Calculated properties

Q: What does HSE06 hybrid DFT give for CaRu2BGe2 in P4/mmm?
A: The D(E) averaged from about 0.4 eV below to about 0.4 eV above EF is 0.265 states/eV per atom.

Task: estimate the optB88-vdW result for a (10-10) surface slab of ScRuIn (about 11 Å thick (on the ordered crystal's own axes), with Cd for the outermost In).
Answer: D(E) averaged from about 0.2 eV below to about 0.2 eV above EF 0.751 states/eV per atom

Q: What does CHGNet 0.3.0 (machine-learned potential) give for the (10-10) surface plane of NaTl2CrCl6 in P-3m1 (11.9 Å film)?
A: The surface energy per unit area is 0.0 J/m2.

Q: What does HSE06 hybrid DFT give for the (001) surface plane of MoIrAl in Imma (11.2 Å film)?
A: The E_vac − EF is 5.1 eV.

Task: estimate the LDA+SOC result for InGaB2As3Sb in P1.
Answer: D(E) averaged from about 0.4 eV below to about 0.4 eV above EF 0.128 states/eV per atom

Task: estimate the DFT (PBEsol) result for substitutional chlorine on the carbon site in Mo4InGeC2 in P-6m2 (1 in 8).
Answer: substitution energy E_sub 3.0 eV

Task: estimate the r2SCAN meta-GGA result for the (110) surface plane of HfNbMnCo in F-43m (6.5 Å film).
Answer: E_vac − EF 4.2 eV

Task: estimate the HSE06 hybrid DFT result for a (100) surface slab of Ta4WC5 (about 14 Å thick ({211} on the underlying cubic axes), with Hf for the outermost Ta).
Answer: D(E) averaged from about 0.2 eV below to about 0.2 eV above EF 0.257 states/eV per atom